Calculated properties

Compound; Space group; Theory; DOS within ~0.2 eV of E_F [states/eV per atom]
Pt3Te2; Cmcm; r2SCAN; 0.523